DFT results

With PBEsol, we obtain for Sr3Pd7Al2 [R-3m] a volume of 19.0 Å³ per atom.
Calculations on TaCrGa [C2/m] with HSE12 yield a density of states within about 0.4 eV of the Fermi level of 0.295 states/eV per atom.